Calculated properties

LaPd$_3$(111)/Bi$_2$Te$_2$S(0001) by r²SCAN+rVV10 → closest atomic contact across the interface 2.61 Å, interfacial dipole energy -1.17 eV
RuB$_2$(001)/rhombohedral MoS$_2$(0001) by r²SCAN+rVV10 → closest atomic contact across the interface 2.34 Å, interfacial dipole energy -1.06 eV
Pna21 CdP2(100) on P3121 GeO2(10-10) by r²SCAN+rVV10 → closest atomic contact across the interface 1.59 Å
TiN(100)/TlI(001) by r²SCAN+rVV10 → closest atomic contact across the interface 3.14 Å, interfacial dipole energy -0.604 eV
ZrGe(010)/PbSe(100) by r²SCAN+rVV10 → closest atomic contact across the interface 2.71 Å, interfacial dipole energy -0.0387 eV
Nb(111)/cubic ZrO$_2$(111), fit 2 by r²SCAN+rVV10 → closest atomic contact across the interface 2.04 Å, interfacial dipole energy 0.0627 eV
P63/mmc Mg(0001) on Cmce BaSiN2(010) by r²SCAN+rVV10 → closest atomic contact across the interface 4.09 Å, interfacial dipole energy 2.02 eV
V$_2$GaC(0001)/Ba$_2$ZrO$_4$(001) by r²SCAN+rVV10 → closest atomic contact across the interface 2.05 Å, interfacial dipole energy 4.58 eV
WC(10-10)/Cu$_2$ZnSnSe$_4$(001), fit 3 by r²SCAN+rVV10 → closest atomic contact across the interface 2.07 Å, interfacial dipole energy 0.0520 eV
Zr(0001)/Li$_3$Sb(111) by r²SCAN+rVV10 → closest atomic contact across the interface 2.88 Å, interfacial dipole energy 1.82 eV
Fm-3m Pt(100) on F-43m GaN(100), fit 2 by r²SCAN+rVV10 → closest atomic contact across the interface 2.01 Å, interfacial dipole energy -1.49 eV
WP$_2$(021)/ZnSiAs$_2$(100) by r²SCAN+rVV10 → closest atomic contact across the interface 2.21 Å, interfacial dipole energy 0.975 eV